DFT results

When a V(Li) center in beta-trilithium tantalate (C2/c) (site (0.19, 0.12, 0.89), multiplicity 8, Wyckoff letter f) is calculated with r2SCAN with HSE06 band edges, the number of unpaired electrons in the +1 charge state is 0.00, the number of unpaired electrons in the 0 charge state is 1 and the number of unpaired electrons in the -1 charge state is 0.00.
When Li on Mg's site in Mg2ZnSe2S (Cmc21) is calculated with r2SCAN with HSE06 band edges (remark: further charges may be stable), the number of unpaired electrons in the 0 charge state is 1 and the number of unpaired electrons in the -1 charge state is 0.00.
We ran r2SCAN with HSE06 band edges on Mn on Zr's site in Zr3TiO8 (I-42m) (site 4d at 0 0.5 0.25) and found that its number of unpaired electrons in the +3 charge state is 0.00, its number of unpaired electrons in the +2 charge state is 1, its number of unpaired electrons in the +1 charge state is 2, its number of unpaired electrons in the 0 charge state is 3, its number of unpaired electrons in the -1 charge state is 4 and its number of unpaired electrons in the -2 charge state is 5.
We ran r2SCAN+rVV10 with HSE06 band edges on a S(Cl) center in antifluorite potassium chloroplatinate and found that its number of unpaired electrons in the +1 charge state is 2, its number of unpaired electrons in the 0 charge state is 1 and its number of unpaired electrons in the -1 charge state is 0.00.
We ran r2SCAN with HSE06 band edges on Y on Ca's site in Ca4NiO6 (R-3c) (site 18e at 0.37 0 0.25) (remark: further charges may be stable) and found that its number of unpaired electrons in the +1 charge state is 0.00 and its number of unpaired electrons in the 0 charge state is 1.
We ran r2SCAN+rVV10 with HSE06 band edges on a Mg(i) center in magnesium telluride (F-43m) (remark: further charges may be stable) and found that its number of unpaired electrons in the +2 charge state is 0.00, its number of unpaired electrons in the +1 charge state is 1 and its number of unpaired electrons in the 0 charge state is 0.00.
We ran r2SCAN with HSE06 band edges on a V(W) center in kiddcreekite (Cu6SnWS8) and found that its number of unpaired electrons in the 0 charge state is 0.00 and its number of unpaired electrons in the -1 charge state is 1.
When a Li(i) center in LiBaAs (P-6m2) is calculated with r2SCAN+rVV10 with HSE06 band edges (remark: further charges may be stable), the number of unpaired electrons in the +1 charge state is 0.00 and the number of unpaired electrons in the 0 charge state is 1.
When Ca on Ge's site in Ca5Ge3O11 (P-1) (site 2i at 0.45 0.43 0.27) is calculated with r2SCAN with HSE06 band edges (remark: further charges may be stable), the number of unpaired electrons in the +3 charge state is 1, the number of unpaired electrons in the +2 charge state is 0.00, the number of unpaired electrons in the +1 charge state is 1, the number of unpaired electrons in the -1 charge state is 1 and the number of unpaired electrons in the -2 charge state is 0.00.
We ran r2SCAN with HSE06 band edges on an As(i) center in CuAu-ordered GaAs0.5P0.5 and found that its number of unpaired electrons in the +1 charge state is 0.00, its number of unpaired electrons in the 0 charge state is 1 and its number of unpaired electrons in the -1 charge state is 0.00.
We ran r2SCAN with HSE06 band edges on a Ge(Zn) center in ZnGeAsP (Cc) (remark: further charges may be stable) and found that its number of unpaired electrons in the +2 charge state is 0.00, its number of unpaired electrons in the +1 charge state is 1 and its number of unpaired electrons in the 0 charge state is 0.00.
When a V(Ca) center in rock salt calcium monoselenide (Fm-3m) is calculated with r2SCAN+rVV10 with HSE06 band edges, the number of unpaired electrons in the -1 charge state is 1 and the number of unpaired electrons in the -2 charge state is 0.00.
When a Fe(Mg) center in MgBeS2 (I-42d) is calculated with r2SCAN with HSE06 band edges (remark: further charges may be stable), the number of unpaired electrons in the +1 charge state is 5, the number of unpaired electrons in the 0 charge state is 4 and the number of unpaired electrons in the -1 charge state is 3.
We ran r2SCAN with HSE06 band edges on a N(O) center in ZrSi2O6 (C2/c) (site (0.12, 0.06, 0.64), multiplicity 8, Wyckoff letter f) and found that its number of unpaired electrons in the +1 charge state is 2, its number of unpaired electrons in the 0 charge state is 1 and its number of unpaired electrons in the -1 charge state is 0.00.
When a V(O) center in lithium orthogermanate (Cmcm) (site (0, 0.2, 0.51), multiplicity 8, Wyckoff letter f) is calculated with r2SCAN with HSE06 band edges (remark: further charges may be stable), the number of unpaired electrons in the +2 charge state is 0.00, the number of unpaired electrons in the +1 charge state is 1 and the number of unpaired electrons in the 0 charge state is 0.00.
We ran r2SCAN with HSE06 band edges on a V(Sb) center in Ti2Rh2SbAs (Pm) (Wyck. 1b, frac. coords. 0.37 0.5 0.62) (remark: further charges may be stable) and found that its number of unpaired electrons in the +1 charge state is 0.00, its number of unpaired electrons in the 0 charge state is 1, its number of unpaired electrons in the -2 charge state is 3 and its number of unpaired electrons in the -3 charge state is 2.
We ran r2SCAN with HSE06 band edges on an O(i) center in clinoenstatite (magnesium metasilicate) (remark: further charges may be stable) and found that its number of unpaired electrons in the 0 charge state is 0.00, its number of unpaired electrons in the -1 charge state is 1 and its number of unpaired electrons in the -2 charge state is 0.00.
We ran r2SCAN with HSE06 band edges on an Al(In) center in rhombohedral indium sesquioxide and found that its number of unpaired electrons in the +1 charge state is 1 and its number of unpaired electrons in the 0 charge state is 0.00.
When a H(i) center in Bi4V2O11 (Cm) is calculated with r2SCAN with HSE06 band edges (remark: further charges may be stable; The perfect crystal gains by a distortion that a defect or a carrier set off in another calculation, so it is probably unstable at 0 K, and these numbers are for the undistorted form), the number of unpaired electrons in the +1 charge state is 0.00 and the number of unpaired electrons in the 0 charge state is 1.
When a Lu(Ga) center in Lu5GaS9 (P-1) is calculated with r2SCAN with HSE06 band edges, the number of unpaired electrons in the +1 charge state is 1 and the number of unpaired electrons in the 0 charge state is 0.00.
When a Mg(Al) center in cubic spinel zinc aluminum sulfide is calculated with r2SCAN with HSE06 band edges (remark: further charges may be stable), the number of unpaired electrons in the 0 charge state is 1 and the number of unpaired electrons in the -1 charge state is 0.00.
We ran r2SCAN+rVV10 with HSE06 band edges on an Ag(Sn) center in Ag2SnSe3 (Imm2) and found that its number of unpaired electrons in the 0 charge state is 1.
We ran r2SCAN with HSE06 band edges on O vacancy in alpha-ZnP2O6 (C2/c) (site 8f at 0.15 0.49 0.46) (remark: further charges may be stable) and found that its number of unpaired electrons in the +2 charge state is 0.00, its number of unpaired electrons in the 0 charge state is 0.00, its number of unpaired electrons in the -1 charge state is 1 and its number of unpaired electrons in the -2 charge state is 0.00.
When a Ni(Zn) center in BaZnPF (P4/nmm) is calculated with r2SCAN with HSE06 band edges, the number of unpaired electrons in the +1 charge state is 3, the number of unpaired electrons in the 0 charge state is 2 and the number of unpaired electrons in the -1 charge state is 1.
When a C(P) center in K5AuP2 (P63/mmc) is calculated with r2SCAN+rVV10 with HSE06 band edges, the number of unpaired electrons in the +1 charge state is 2 and the number of unpaired electrons in the 0 charge state is 1.
When N on O's site in InGa3O6 (Cm) (site 2a at 0.31 0 0.41) is calculated with r2SCAN with HSE06 band edges (remark: The perfect crystal gains by a distortion that a defect or a carrier set off in another calculation, so it is probably unstable at 0 K, and these numbers are for the undistorted form), the number of unpaired electrons in the 0 charge state is 1 and the number of unpaired electrons in the -1 charge state is 0.00.
We ran r2SCAN with HSE06 band edges on a Cr(Zn) center in wurtzite zinc(II) oxide (remark: further charges may be stable) and found that its number of unpaired electrons in the +2 charge state is 2 and its number of unpaired electrons in the +1 charge state is 3.
We ran r2SCAN with HSE06 band edges on a Ni(Zn) center in CuZn2AlS4 (I-42m) and found that its number of unpaired electrons in the +1 charge state is 3, its number of unpaired electrons in the 0 charge state is 2 and its number of unpaired electrons in the -1 charge state is 1.
When a Mg(Y) center in Y4Ga2O9 (P21/c) (on the 4e position, fractional coordinates 0.27, 0.1, 0.8) is calculated with r2SCAN with HSE06 band edges, the number of unpaired electrons in the +2 charge state is 1, the number of unpaired electrons in the +1 charge state is 0.00, the number of unpaired electrons in the 0 charge state is 1 and the number of unpaired electrons in the -1 charge state is 0.00.
When interstitial Co in 2H-WS2 (P63/mmc) is calculated with r2SCAN+rVV10 with HSE06 band edges, the number of unpaired electrons in the +1 charge state is 2, the number of unpaired electrons in the 0 charge state is 1 and the number of unpaired electrons in the -1 charge state is 0.00.
We ran r2SCAN with HSE06 band edges on N on O's site in Al2Mo3O12 (Pbcn) (site 8d at 0.02 0.18 0.42) and found that its number of unpaired electrons in the +3 charge state is 0.00, its number of unpaired electrons in the +2 charge state is 1, its number of unpaired electrons in the +1 charge state is 0.00, its number of unpaired electrons in the 0 charge state is 1 and its number of unpaired electrons in the -1 charge state is 0.00.
When Cd on Ag's site in AgCoO2 (P63/mmc) (site 2a at 0 0 0) is calculated with r2SCAN with HSE06 band edges (remark: further charges may be stable), the number of unpaired electrons in the +1 charge state is 0.00 and the number of unpaired electrons in the 0 charge state is 1.